Simulation summary

At the r2SCAN meta-GGA level, Ca2PtGa12 intermetallic (space group P4/mmm, tetragonal) shows a real permittivity ε′ at 633 nm of 1.6 and an imaginary permittivity ε″ at 633 nm of 28.
According to r2SCAN meta-GGA, ZrCuZn5 intermetallic (space group P4/mmm, tetragonal) has a Cu NQCC (absolute value) of 11.1 MHz and a highest Cu NQR frequency of 5.54 MHz.
At the r2SCAN meta-GGA level, Sc4GeC2Bi (space group P-6m2, hexagonal) shows a bare conduction-electron plasma energy Ep of 4.58 eV, a smallest eigenvalue of the unscreened plasma frequency tensor of 1.23 eV, a lowest plasmon excitation energy of 13.10 eV, a quasi-static Q_LSPR (−ε1/ε2) at 633 nm of 0.02, a total solar absorptance of an opaque surface of 47 % and a light transmittance τv of a 10 nm layer of 32 %.
According to r2SCAN meta-GGA, magnesium rhodium silicide (Mg2RhSi2) (space group C2/m, monoclinic) has a modulus of elasticity in shear of 47.4 GPa, a modulus of elasticity in tension of 123 GPa, a Poisson coefficient of 0.30, a mass density of 4.14 g cm⁻³, a bulk modulus −V(∂P/∂V) of 102 GPa and an elastic anisotropy index Aᵁ of 0.38.
At the r2SCAN meta-GGA level, Ba3SrGa (space group C2/m) shows a Ga NQCC (absolute value) of 13.5 MHz and a highest Ga NQR frequency of 6.84 MHz.
At the r2SCAN meta-GGA level, Mo2Pd8Cu (space group C2/m) shows a modulus of elasticity in shear of 75.0 GPa, a modulus of elasticity in tension of 200 GPa, a Poisson coefficient of 0.33, a mass density of 11.4 g cm⁻³, a bulk modulus −V(∂P/∂V) of 199 GPa and an elastic anisotropy index Aᵁ of 0.95.
At the r²SCAN shifted to the HSE06 gap level, K2B10O14(OH)4·H2O (space group P-1) shows a direct optical absorption onset E_onset at 1 μm⁻¹ of 8.27 eV, a calculated offset of the absorption onset above the band gap of 0.53 eV, a direct optical absorption onset E_onset at 10 μm⁻¹ of 8.72 eV, a direct-transition absorption coefficient α(589 nm) of 0.00 per μm and a theoretical maximum power conversion efficiency of a 0.5 μm thick solar cell from direct absorption of 0.0 %.
According to r2SCAN meta-GGA, BaAu6Al intermetallic (space group P4/mmm, tetragonal) has a resistivity–mean free path product along the worst axis of 15.5 ×10⁻¹⁶ Ω m².